Computed values

## ordered KBr0.75Cl0.25 (#221), S substituting for Br, site fraction 1/12
DFT-PBE results
unit cell dimension a: 6.609 Å
average bond length at the dopant site (6 nearest neighbors): 3.288 Å
change in cell volume per atom: -0.144 %

## Na3Y3Se5S (#8)
DFT-PBEsol results
bulk modulus B_0: 42 GPa

## rock-salt SnP (Fm-3m), Al substituting for Sn, 1 in 16
DFT-r2SCAN results
energy of substitution: -0.5 eV

## CoCuSi4 (#166), Fe substituting for Co, site fraction 1/4
PW91 results
remark: doubtful: it includes the strain energy of another functional's geometry
energy of substitution: 0.1 eV

## Sc3Ga2AlN6 (#156), Hg substituting for Ga (site 1 of 2), site fraction 1/6
HSEsol results
computed energy of the lowest unoccupied state relative to the highest occupied state: 0.000 eV

## BaCa2S3 (#164), (11-20) facet, thickness t = 6.2 Å
HSE06@PBE results
computed lowest direct bandgap: 2.534 eV

## MgZnGe2Sb4 (I-4), neutral Sb-on-Zn antisite, 32-atom cell, from the pure elements
DFT-PBEsol results
remark: doubtful
E_form: 1.2 eV

## In3PAs2 (#156), (11-20) facet, thickness t = 6.4 Å
PBE+D3(BJ) results
ionization potential (IP): 4.9 eV

## InBP2 (#160), Hg substituting for In, site fraction 1/7
revPBE+D3(BJ) results
remark: doubtful: it includes the strain energy of another functional's geometry
energy of substitution: 0.3 eV

## fcc magnesium, (001) facet, thickness t = 6.8 Å
MEAM (force field) results
surface formation energy: 0.8 J/m^2
expt.: Mg (P63/mmc): mean surface energy = 0.79 J/m²

## Hg4CdSeTe4 (#160), (11-20) facet, thickness t = 4.6 Å
DFT-PBEsol results
mean nearest-neighbour distance: 2.694 Å
film thickness (nucleus to nucleus): 2.899 Å
shortest interatomic distance: 2.576 Å

## chalcopyrite cadmium germanium arsenide, (110) facet, thickness t = 8.4 Å
DFT-PBEsol results
surface formation energy: 0.6 J/m^2

## CdF2, sheet
PBE+D3(BJ) results
ionization potential (IP): 8.9 eV

## β-BaFe2S4, neutral Ba vacancy, supercell of 28 atoms
SCAN results
computed largest gap near E_F: 0.941 eV
computed energy of the lowest unoccupied state relative to the highest occupied state: 0.000 eV

## InGa3Se4, Zn substituting for In in a sheet, 1 in 4
DFT-r2SCAN results
remark: doubtful
ionization potential (IP): 5.7 eV

## zinc blende Si0.5Ge0.5
DFT-HSE06 results
computed E_g: 1.1 eV
expt.: Si0.5Ge0.5 (alloy, amorphous): optical gap = 1.43 eV (film, hydrogenated a-Si,Ge:H, about 50 at.% Ge, magnetron sputtered, Tauc plot)

## Ag2LiCl2Br (P3m1)
LAK results
computed lowest direct bandgap: 2.807 eV

## hcp scandium, (10-10) facet, thickness t = 11.5 Å
DFT-PBE results
density of states within about 0.2 eV of the Fermi energy: 1.986 states/eV per atom

## Ti2ZnSi (Pmmm), (110) surface, 6.7 Å film
DFT-PBE results
computed E_g: 0.0 eV

## BaLi2GeS4 (#121)
DFT-r2SCAN results
unit cell dimension a: 6.666 Å
unit-cell edge length c: 8.142 Å
mass per unit volume: 3.232 g/cm^3
mean nearest-neighbour distance: 2.418 Å
shortest interatomic distance: 2.220 Å
expt.: a = 6.638, c = 8.033 Å (tetragonal), density = 3.303 g/cm³ (tetragonal, X-ray density)

## ordered AlP0.8As0.2 (#82), (100) facet, thickness t = 4.4 Å
DFT-PBE results
surface formation energy: 1.1 J/m^2

## Ga4N3As (#25)
revPBE+D3 results
density of states within about 0.4 eV of the Fermi energy: 0.073 states/eV per atom

## Ta2Nb2Mo2C3 (#12)
PET-MAD-S 1.6 (machine-learned potential) results
bulk modulus B_0: 234 GPa

## CsKS3 (Cmc21)
DFT-PBEsol results
reciprocal of the direction-averaged inverse hole effective mass: 3.078 mₑ
VRH shear modulus G: 8.95 GPa
VRH Young's modulus: 22.75 GPa
largest normal-mode wavenumber at the simulation cell's Brillouin-zone center: 463.5 cm-1
Poisson's ratio (Voigt–Reuss–Hill average): 0.271
v_L (polycrystal): 3.074 km s⁻¹

## θ-tantalum nitride (#187), (11-20) facet, thickness t = 10.2 Å
DFT-PBEsol results
work function φ: 4.5 eV
expt.: TaN (phase not stated): work function = 4.3 eV (film, approximate, gate metal)

## GaAl5As6 (#8)
DFT-PBE results
mean separation ⟨d⟩ between aluminum and its 4 closest neighbors: 2.484 Å

## tetragonal SrTiO3 (I4/mcm), (100) surface, 8.2 Å film
DFT-HSE06 results
E_vac − E_CBM: 3.2 eV
expt.: SrTiO3 (Pm-3m): electron affinity = 3.9 eV

## hexagonal gallium phosphide, neutral P vacancy, supercell of 36 atoms
DFT (LDA) results
remark: doubtful
total spin moment per cell: 0.283 Bohr magnetons
highest spin moment of any atom: 0.022 Bohr magnetons

## MnW3 (#225)
DFT-PBEsol results
atomic volume: 15 Å³/atom

## ordered Ge0.25Si0.75 (#156), neutral Si vacancy (next to 1 Ge and 3 Si), silicon-rich, 72 atoms/cell
DFT-PBE results
remark: doubtful: it includes the strain energy of another functional's geometry
E_form: 2.9 eV

## L12 NbCo3, (111) facet, thickness t = 6.2 Å
DFT-PBE results
work function φ: 4.9 eV

## MgCd2Cl6 (#162)
HSE06@PBE results
computed lowest direct bandgap: 5.257 eV